Computed values

Task: estimate the r²SCAN result for Ti4Nb3Bi in P4/mmm.
Answer: shortest Ti–Nb distance 2.82 Å and shortest Ti–Bi distance 2.94 Å

Task: estimate the r²SCAN result for W4Mo5Cr in P4/mmm.
Answer: shortest Mo–Cr distance 2.66 Å and shortest W–Mo distance 2.72 Å

Q: What does r²SCAN give for CaAu4Ga2Sn in R-3m?
A: The shortest Au–Ga distance is 2.54 Å, the shortest Au–Sn distance is 2.90 Å and the shortest Ca–Au distance is 3.15 Å.

Q: What does r²SCAN give for YScRuO6 in P-31c?
A: The shortest Ru–O distance is 1.91 Å, the shortest Sc–O distance is 2.09 Å and the shortest Y–O distance is 2.28 Å.

Task: estimate the r²SCAN result for NiPd2AuAl4 in R-3m.
Answer: shortest Pd–Al distance 2.51 Å, shortest Ni–Al distance 2.52 Å and shortest Au–Al distance 2.68 Å

Task: estimate the r²SCAN result for Y3Fe4Si4 in I-43m.
Answer: shortest Fe–Si distance 2.25 Å and shortest Y–Si distance 2.96 Å

Q: What does r2SCAN+rVV10 give for Lu2SiAt2 in R-3m?
A: The shortest Lu–Si distance is 2.81 Å and the shortest Lu–At distance is 3.18 Å.

Q: What does r²SCAN give for BaCaPd8B2 in P6/mmm?
A: The shortest Pd–B distance is 2.15 Å, the shortest Pd–Pd bond length is 2.77 Å, the shortest Ca–Pd distance is 3.12 Å and the shortest Ba–Pd distance is 3.20 Å.

Task: estimate the r²SCAN result for cubic Laves phase ytterbium dialuminide.
Answer: shortest Al–Al bond length 2.77 Å and shortest Yb–Al distance 3.24 Å

Task: estimate the r²SCAN result for Sc3CS2 in C2/m.
Answer: shortest Sc–C distance 2.34 Å and shortest Sc–S distance 2.52 Å

Task: estimate the r²SCAN result for Ti5Ru4Ag in P4/mmm.
Answer: shortest Ti–Ru distance 2.63 Å and shortest Ti–Ag distance 2.87 Å

Task: estimate the r²SCAN result for La2Ni3PdSn4 in P-4m2.
Answer: shortest Ni–Sn distance 2.52 Å, shortest Pd–Sn distance 2.63 Å and shortest La–Ni distance 3.38 Å

Task: estimate the r2SCAN+rVV10 result for Cs2RbTlCl4 in P2/m.
Answer: shortest Tl–Cl distance 3.24 Å, shortest Rb–Cl distance 3.26 Å and shortest Cs–Cl distance 3.42 Å

Task: estimate the r²SCAN result for CaYPd4Ge2 in P-6m2.
Answer: shortest Pd–Ge distance 2.59 Å, shortest Y–Pd distance 2.92 Å and shortest Ca–Pd distance 3.02 Å

Task: estimate the r²SCAN result for 1H-CaAlSi.
Answer: shortest Al–Si distance 2.42 Å and shortest Ca–Al distance 3.27 Å

Q: What does r2SCAN+rVV10 give for TiW2Se2S4 in P3m1?
A: The shortest W–S distance is 2.43 Å and the shortest Ti–Se distance is 2.51 Å.